Computed values

When monoclinic Mo4Ru5Ag (space group C2/m) is calculated with r²SCAN, the E_f is 0.2 eV atom⁻¹. When Ni2RuAl4 (space group R3m) is calculated with r²SCAN, the E_f is -0.2 eV atom⁻¹. When monoclinic InGaAl4P2As4 (space group C2/m) is calculated with mBEEF (remark: doubtful: it includes the strain energy of another functional's geometry), the E_f is -0.2 eV atom⁻¹. When orthorhombic In5N2PAs2 (space group Imm2) is calculated with GGA-PBEsol, the E_f is 0.0 eV atom⁻¹.